Crystal  Space group  System  Functional  Result
RbK2BiI6  R3  Cs substituting for K (site 1 of 2), 1 in 8  r²SCAN  unit-cell parameter a 8.867 Å; unit-cell parameter c 22.20 Å; ⟨d⟩ from the doped site to its 6 NNs 3.915 Å; ΔV_atom/V_atom 0.381 %
ZrTiCoPd  P4mm  (110) surface, 6.3 Å film  LDA  DOS near EF (about ±0.2 eV) 0.993 states/eV per atom